Calculated properties

Calculations on Mn at the Ir(111)/β-Si<sub>3</sub>N<sub>4</sub>(0001) coincidence interface (A = 1.60 nm² per solute, coincidence lattice of 25:3 surface meshes, azimuthal rotation 30°, Si<sub>3</sub>N<sub>4</sub> strained by 3.2% and 3.2%) with DFT (r2SCAN) (remark: not checked against measurements; an idealized interface, with no sites tried inside the Si3N4) yield a segregation energy from a substitutional site in bulk Ir (negative if bound) (most stable site) of -0.57 eV.

With rev-vdW-DF2, we obtain for Ti(HBr)(NH) on N/Ti-terminated TiN(100) a shortest bond from adsorbate Ti to surface N of 1.94 Å, a shortest bond from adsorbate Ti to surface Ti of 2.83 Å, a shortest bond from adsorbate N to surface Ti of 2.06 Å, a Ti-Br bond length within the adsorbate of 2.52 Å, a Br-H bond length within the adsorbate of 1.60 Å and a Ti-N bond length within the adsorbate of 1.81 Å.

With DFT (PBEsol), we obtain for adsorbed atomic Cl on the (0001) surface of Ru [P63/mmc] (unreconstructed, with the B step (close-packed, with a triangular microfacet), on the vicinal (01-19) surface with terraces 10.5 Å wide on average, between A and B steps in turn, one Cl per 8.1 Å of step, with Cl at the step, in an hcp hollow, bonded to 1 Ru of the step's edge and 2 Ru of the terrace) (remark: not checked against measurements; on a coarse k-mesh; may be a saddle) an energy above its best site at the step of 0.35 eV.

Calculations on the reaction O-H* + Hf(NMe2)4 → O-Hf(NMe2)3* + HNMe2 (Hf(NMe2)4 = tetrakis(dimethylamido)hafnium) at a full inhibitor layer of chlorotrimethylsilane (bound by SiMe3Cl + H* → SiC3H9* + HCl; 2.5 per nm²), less one molecule per cell, on amorphous HfO2 with 6.7 OH per nm² (1.19 nm² cell, gas at 10 Pa) with transition-state theory on HSE06-D3(BJ)//r2SCAN+rVV10 (remark: not checked against measurements; from a constrained structure, not a true saddle; one patch of a glass that a learned potential made; with estimated vibrations) yield a log10 of the net rate per site in s⁻¹, ignoring competing reactions (150 °C) of 4.1, a log10 of the net rate per site in s⁻¹, ignoring competing reactions (250 °C) of 4.1 and a log10 of the net rate per site in s⁻¹, ignoring competing reactions (350 °C) of 3.7.

With DD-RSH-CAM, we obtain for Pt on Ga's site in CuAu-ordered GaAlAs2 [P-4m2] (an ordered alloy) an emission width at 300 K (electron capture at charge 0) of 0.21 eV.

With RPBE//rev-vdW-DF2, we obtain for CH adsorbed on Mo(321) (supercell area of 1.11 nm²) (remark: the surface itself rearranges) a mean formation energy per adsorbate (9.0 per nm², against CH4(g) and H2(g)) of 0.90 eV, a mean formation energy per adsorbate (10.8 per nm², against CH4(g) and H2(g)) of 0.93 eV and a mean formation energy per adsorbate (12.6 per nm², against CH4(g) and H2(g)) of 1.21 eV.

With LAK on r2SCAN geometries, we obtain for an O atom (bonded to 4 In; 2.83 Å from the defect) at interstitial H (charge -1; as a hydroxyl; nearest metals In at 2.4 Å, In at 2.5 Å, Ga at 2.8 Å, In at 2.9 Å and In at 3.0 Å) in amorphous In-Ga oxide (In:Ga = 1:1) (remark: such values missed their lab check; a learned potential made the glass; it may ionize in a larger cell; metals trap two of the electrons, and in HSE06 such forms are almost never as stable as charge +1; includes a lasting rearrangement of the glass) a quadrupole coupling C_Q of ¹⁷O of 1.69 MHz.

With r2SCAN + transition-state theory with r2SCAN vibrations, we obtain for the Si adatom on Si-terminated C49 TiSi2(010) (ideal cut, lowest-energy termination) (remark: this method missed its lab check on pure metals' adatoms; this ideal face wouldn't be stable in equilibrium) a log10 of the defect's own diffusion coefficient in cm²/s at 300 °C (across [100]) of -10.1.

With r2SCAN+rVV10, we obtain for a cluster of 3 Al atoms on the clean W termination of WC(0001) (lowest-energy 2D structure, lying flat) a shortest Al-Al distance within the cluster of 2.59 Å, a shortest distance to a surface W atom of 2.64 Å, a net Bader charge on the cluster of 1.34 e, a net Hirshfeld spin moment on the cluster of 0.4 μB and an adhesion energy against the free cluster frozen in this shape (positive if bound) of 8.73 eV.

With r2SCAN ΔSCF on r2SCAN+rVV10 geometries, we obtain for an O atom (in O3; bonded to O, and to C of the surface) of reacted O3 (turned into CH3O3 (with CH3 from the slab, on Si)) on low-cristobalite SiO<sub>2</sub>(101) with surface Si–CH<sub>3</sub> species at an areal density of 4.9 nm⁻² (at a coverage of 0.61/nm²) (remark: its lab check passed, but had no case like this; other products may be lower) an initial-state part of the O 1s shift (relative to the substrate's own line) of 2.44 eV.

Calculations on Ru2Si [Pnma] ((110) top surface, current along [1-10], single crystal with fully diffuse surfaces) with r2SCAN + a Boltzmann size-effect model (remark: not checked against measurements; its bulk resistivity comes from a calculation that missed its lab check) yield a square-wire resistivity at 295 K (5 nm wide) of 68.8 μΩ cm, a square-wire resistivity at 295 K (10 nm wide) of 57.2 μΩ cm and a square-wire resistivity at 295 K (20 nm wide) of 51.4 μΩ cm.

Calculations on an additional potassium atom in the amorphous Ta<sub>2</sub>O<sub>5</sub> matrix (charge: +1, configurational average over supercells) with r2SCAN+rVV10 on r2SCAN geometries (remark: not checked against measurements; a learned potential made the glass; a lower path may be missing) yield a barrier to migrate 10 Å from its lowest site of 2.75 eV.

With LAK + defect scattering theory, we obtain for a Cu-for-Co substitution (Cu<sub>Co</sub>) in cobalt disilicide [Fm-3m, No. 225] (remark: not checked against measurements) a residual resistivity in the dilute limit of 1.87 μΩ cm per at.%.

Calculations on an O atom (bonded to 3 In and 1 Zn at 1.97 to 2.27 Å) in melt-quenched amorphous InGaZnO<sub>4</sub> (quench rate 3 K/ps) (melt-quench model no. 4, without defects) with r2SCAN with semicore states (remark: such values missed their lab check; a learned potential made the glass; the sign means little, as η is near 1) yield a quadrupole coupling C_Q of ¹⁷O of -2.28 MHz.

Calculations on a free-standing (101) film of 8 cation layers cut from polar orthorhombic (Pca21) Hf0.5Zr0.5O2 (polar axis c, Hf and Zr in alternate planes, with 1 × (O replaced by N on the positive face and O replaced by F on the negative face) per 37 Å² cell) with HSE06 on r2SCAN+rVV10 geometries (remark: not checked against measurements; the k-mesh can miss a band edge) yield an ionisation energy (polarization's positive face) of 7.03 eV, an ionisation energy (polarization's negative face) of 7.63 eV, an electron affinity (polarization's positive face) of 2.32 eV, an electron affinity (polarization's negative face) of 2.92 eV and a calculated band gap (counting any surface states) of 4.71 eV.

With DFT (r2SCAN), we obtain for As on C's site at the coherent twin boundary on (111) in SiC [F-43m] (a rotation twin, charge +1) a Bader charge of As (on the site nearest the fault plane) of -2.02 e, a distance from As to its nearest atom (on the site nearest the fault plane) of 2.193 Å, a Bader charge of As (far from the fault) of -2.02 e and a distance from As to its nearest atom (far from the fault) of 2.192 Å.